Computed values

With r²SCAN+rVV10, we obtain for TaNbS4 [Pm] a C44 of 11.5 GPa, a C55 of 11.3 GPa, a C66 of 67.8 GPa, a C15 of -2.5 GPa, a C25 of 2.7 GPa and a C35 of -0.1 GPa.

Calculations on Sr$_{3}$In$_{2}$Ga$_{2}$ [C2/m] with r2SCAN yield a C44 of 34.6 GPa, a C55 of 31.0 GPa, a C66 of 13.8 GPa, a C15 of 2.4 GPa, a C25 of -2.1 GPa and a C35 of 10.1 GPa.

With r²SCAN+rVV10, we obtain for Cu(NO$_{3}$)$_{2}$ (copper(II) nitrate) [P-1] a C11 of 148 GPa, a C12 of 22.2 GPa, a C13 of 20.8 GPa, a C22 of 71.0 GPa, a C23 of 14.6 GPa and a C33 of 46.4 GPa.

Calculations on Ca$_{3}$Ni$_{2}$Si$_{4}$O$_{14}$ [C2/c] with r²SCAN+U yield a C11 of 159 GPa, a C12 of 66.5 GPa, a C13 of 68.1 GPa, a C22 of 191 GPa, a C23 of 73.2 GPa and a C33 of 204 GPa.

Calculations on Ag$_{3}$NbO$_{4}$ [C2/c] with r2SCAN yield a C44 of 15.5 GPa, a C55 of 15.3 GPa, a C66 of 17.6 GPa, a C15 of 0.1 GPa, a C25 of 5.4 GPa and a C35 of 6.3 GPa.

With r2SCAN, we obtain for TlCu$_{4}$Se$_{3}$ [P4/mmm] a C11 of 83.9 GPa, a C12 of 29.1 GPa, a C13 of 40.7 GPa, a C33 of 69.8 GPa, a C44 of 17.3 GPa and a C66 of 12.6 GPa.

With r2SCAN, we obtain for Zn2P2O7 [P-1] a C11 of 171 GPa, a C12 of 122 GPa, a C13 of 59.9 GPa, a C22 of 226 GPa, a C23 of 104 GPa and a C33 of 120 GPa.

Calculations on Ti$_{8}$Mo$_{2}$Ir [C2/m] with r2SCAN yield a C46 of -2.1 GPa.

With r²SCAN+rVV10, we obtain for MgGa$_{2}$Te$_{4}$ [R-3m] a C11 of 70.3 GPa, a C12 of 27.4 GPa, a C13 of 11.0 GPa, a C33 of 43.1 GPa, a C44 of 11.3 GPa and a C14 of -1.0 GPa.

Calculations on CaBi$_{2}$B$_{4}$O$_{10}$ [P-1] with r2SCAN yield a C45 of 14.1 GPa, a C46 of -8.5 GPa and a C56 of 0.8 GPa.

Calculations on CaAg3Ga2 [Cmmm] with r2SCAN yield a C44 of 28.5 GPa, a C55 of 28.4 GPa and a C66 of 31.8 GPa.

Calculations on double perovskite Ca$_{2}$FeOsO$_{6}$ with r²SCAN+U yield a C11 of 271 GPa, a C12 of 139 GPa, a C13 of 116 GPa, a C22 of 290 GPa, a C23 of 122 GPa and a C33 of 300 GPa.

With r2SCAN, we obtain for SrCu$_{4}$Si [Cmmm] a C44 of 47.8 GPa, a C55 of 55.7 GPa and a C66 of 29.0 GPa.

With r2SCAN, we obtain for Mg2Ag3Al [Cmmm] a C44 of 62.4 GPa, a C55 of 65.0 GPa and a C66 of 16.4 GPa.

With r2SCAN, we obtain for UIrSi [Pnma] a C11 of 200 GPa, a C12 of 100 GPa, a C13 of 125 GPa, a C22 of 268 GPa, a C23 of 156 GPa and a C33 of 255 GPa.

With r2SCAN, we obtain for RhTi6S12 [C2/m] a C11 of 99.4 GPa, a C12 of 27.7 GPa, a C13 of 40.7 GPa, a C22 of 163 GPa, a C23 of 41.3 GPa and a C33 of 128 GPa.